Co7PdGe4 (space group P-3m1, no. 164)
functional: DFT (PBEsol)
ΔHf: -0.19 eV per atom

InPt4Fe3 (space group Pmmm, no. 47)
functional: DFT-LDA
ΔHf: -0.20 eV per atom

Ba2SrS3 (space group P-3m1)
functional: r2SCAN meta-GGA
ΔHf: -2.43 eV per atom

Y2Sr2O2S3 (space group C2/m, no. 12)
functional: DFT-LDA
remark: doubtful: it includes the strain energy of another functional's geometry
ΔHf: -2.92 eV per atom

Ga2SSe2 (space group R3m, no. 160)
functional: rVV10
ΔHf: -0.46 eV per atom

TaZrK2C6 (space group Fm-3m, no. 225)
functional: RPA@r2SCAN
ΔHf: 1.47 eV per atom

Zn2CoGe (space group P63/mmc, no. 194)
functional: vdW-DF-C09
remark: doubtful: it includes the strain energy of another functional's geometry
ΔHf: -0.16 eV per atom

MgLiBN2 (space group I-4m2, no. 119)
functional: r2SCAN+rVV10
ΔHf: -1.14 eV per atom

Ti3NO2 (space group P-3m1)
functional: HSE06 hybrid DFT
ΔHf: -2.21 eV per atom

TaVCo (space group P4/nbm)
functional: r2SCAN meta-GGA
ΔHf: -0.07 eV per atom

In2Cu2NiAuZr2 (space group P-4m2, no. 115)
functional: PET-OMat-S (machine-learned potential)
ΔHf: -0.36 eV per atom

NaIn3As2Se2 (space group P-4m2)
functional: PBEsol+D3(BJ)
remark: doubtful: it includes the strain energy of another functional's geometry
ΔHf: -0.41 eV per atom

VTiO4 (space group Pmc21, no. 26)
functional: r2SCAN+rVV10
ΔHf: -2.96 eV per atom

WAlO4 (space group Cmmm)
functional: DFT-LDA
remark: doubtful: it includes the strain energy of another functional's geometry
ΔHf: -2.84 eV per atom

ZnSnSi2O6 (space group R3, no. 146)
functional: MS2
remark: doubtful: it includes the strain energy of another functional's geometry
ΔHf: -2.20 eV per atom

Ni2CeMgP2 (space group P-3m1, no. 164)
functional: r2SCAN+rVV10
ΔHf: -0.97 eV per atom